DFT results

cubic Laves phase MgZn2, biaxially strained by -3% in the (001) plane / revPBE / N(E) within ~0.2 eV of EF: 0.245 states/eV per atom
NbWSe4 in Cmmm / PBEsol / N(E) within ~0.2 eV of EF: 0.689 states/eV per atom
MnPdCoCu5 in Pmm2 / PBEsol / N(E) within ~0.2 eV of EF: 0.620 states/eV per atom / degree of spin polarisation around EF: -32.25 % / maximum atom-resolved spin moment: 3.255 μB
ZnCdCl4, ultrathin sheet / PBE / ionization energy: 7.78 eV
TiNb in Pmm2 / r2SCAN (remark: doubtful: it includes the strain energy of another functional's geometry) / formation energy per atom: 0.13 eV/atom
InGa2AlAs4 in Cm, [001] axis strained uniaxially by -1.5% / LDA / length of lattice vector a: 13.46 angstrom / cell length b: 4.068 angstrom / lattice parameter c: 6.913 angstrom / ρ_calc: 5.179 g/cm3 / average distance from each atom to its closest neighbor: 2.443 angstrom / minimum first-shell distance around As: 2.397 angstrom
TiNbGe2Si2 in C2 / PBEsol / length of lattice vector a: 4.879 angstrom / cell length b: 8.413 angstrom / lattice parameter c: 4.976 angstrom / ρ_calc: 6.373 g/cm3 / average distance from each atom to its closest neighbor: 2.575 angstrom / angle between the a and c axes of the conventional cell: 119.2 °
α-Zn3P2, biaxially strained by +2% in the (001) plane / PBEsol / length of lattice vector a: 8.142 angstrom / lattice parameter c: 10.97 angstrom / ρ_calc: 4.713 g/cm3 / average distance from each atom to its closest neighbor: 2.354 angstrom / minimum first-shell distance around P: 2.326 angstrom / longest P–X distance (X = first-shell neighbor): 2.567 angstrom [measured: unstrained Zn3P2 (Zn3P2 type, P42/nmc): a = 8.11, c = 11.47 Å; unstrained Zn3P2 (tetragonal D5_9 type, P42/nmc): density = 4.55 g/cm³]
Fe4CoPdNi2 in P4/mmm / MACE-MPA-0 (machine-learned potential) (remark: doubtful: it relaxed to a cell whose proportions differ from the given one's by over 8%) / elastic stiffness coefficient c11: 303.6 GPa / elastic stiffness coefficient c12: 59.61 GPa / elastic stiffness coefficient c13: 162.8 GPa / elastic stiffness coefficient c33: 188.6 GPa / elastic stiffness coefficient c44: 111.1 GPa
Ge3SSe2 in P-3m1 / PET-MAD-S 1.6 (machine-learned potential) / bulk elastic modulus: 57 GPa
AgAlO2 in P63/mmc, +1.5% biaxial strain in the (0001) plane / PBEsol / length of lattice vector a: 2.925 angstrom / lattice parameter c: 12.13 angstrom / ρ_calc: 6.166 g/cm3 / average distance from each atom to its closest neighbor: 1.973 angstrom / minimum first-shell distance around Al: 1.936 angstrom / longest Al–X distance (X = first-shell neighbor): 1.936 angstrom [measured: unstrained AgAlO2 (2H, P63/mmc): a = 2.896, c = 12.219 Å (single crystal, X-ray diffraction)]
Be3GaPBi2 in P-6m2 / PET-MAD-S 1.6 (machine-learned potential) / softest optical mode frequency at q = 0 (negative if unstable): -210.0 1/cm